Crystal	Space group	System	Functional	Result
HfZr4C4P	#139	-	N12	calculated Eg 0.0 eV
TiV2CrN4	#74	Imma order with 46% unlike pairs	PBEsol	E_f -1.2 eV per atom